cubic Au₃TaTe₄ (P4̄3m), temperature: 300, bands: hse06, doping: 19 by Boltzmann transport at a constant relaxation time (r2SCAN's bands fitted to HSE06's, with spin-orbit coupling) -> S (p = 10¹⁹ cm⁻³, T = 300 K, constant τ) 225 μV K⁻¹, conductivity effective mass m*c for 10¹⁹ cm⁻³ p-type doping at 300 K 0.37 m_0, hole Fermi-surface complexity factor (carrier density 10¹⁹ cm⁻³, T = 300 K) 1.9, peak thermoelectric power factor (PF) for holes at 300 K with a constant relaxation time of 10 fs 4.8 μW/(cm K²), p-type PF_max (best axis, 300 K, τ = 10 fs) 4.8 μW/(cm K²), best-to-worst-axis S²σ ratio at 300 K, at the hole concentration that maximizes the best-axis S²σ 1.0
hexagonal YHPo (P6̄m2), temperature: 300, bands: hse06, doping: 19 by Boltzmann transport at a constant relaxation time (r2SCAN's bands fitted to HSE06's, without spin-orbit coupling) -> S (p = 10¹⁹ cm⁻³, T = 300 K, constant τ) 157 μV K⁻¹, conductivity effective mass m*c for 10¹⁹ cm⁻³ p-type doping at 300 K 0.26 m_0, hole Fermi-surface complexity factor (carrier density 10¹⁹ cm⁻³, T = 300 K) 1.2, peak thermoelectric power factor (PF) for holes at 300 K with a constant relaxation time of 10 fs 2.8 μW/(cm K²), p-type PF_max (best axis, 300 K, τ = 10 fs) 3.8 μW/(cm K²), best-to-worst-axis S²σ ratio at 300 K, at the hole concentration that maximizes the best-axis S²σ 4.3
sulvanite-type copper tantalum selenide, temperature: 300, bands: hse06, doping: 19 by Boltzmann transport at a constant relaxation time (r2SCAN's bands fitted to HSE06's, with spin-orbit coupling) -> S (p = 10¹⁹ cm⁻³, T = 300 K, constant τ) 347 μV K⁻¹, conductivity effective mass m*c for 10¹⁹ cm⁻³ p-type doping at 300 K 0.77 m_0, hole Fermi-surface complexity factor (carrier density 10¹⁹ cm⁻³, T = 300 K) 2.6, peak thermoelectric power factor (PF) for holes at 300 K with a constant relaxation time of 10 fs 13.9 μW/(cm K²), p-type PF_max (best axis, 300 K, τ = 10 fs) 13.9 μW/(cm K²), best-to-worst-axis S²σ ratio at 300 K, at the hole concentration that maximizes the best-axis S²σ 1.0
BaCdTe2 (Pnma), temperature: 300, bands: hse06, doping: 19 by Boltzmann transport at a constant relaxation time (r2SCAN's bands fitted to HSE06's, with spin-orbit coupling) -> S (p = 10¹⁹ cm⁻³, T = 300 K, constant τ) 260 μV K⁻¹, conductivity effective mass m*c for 10¹⁹ cm⁻³ p-type doping at 300 K 0.61 m_0, hole Fermi-surface complexity factor (carrier density 10¹⁹ cm⁻³, T = 300 K) 1.3, peak thermoelectric power factor (PF) for holes at 300 K with a constant relaxation time of 10 fs 4.2 μW/(cm K²), p-type PF_max (best axis, 300 K, τ = 10 fs) 9.4 μW/(cm K²), best-to-worst-axis S²σ ratio at 300 K, at the hole concentration that maximizes the best-axis S²σ 7.9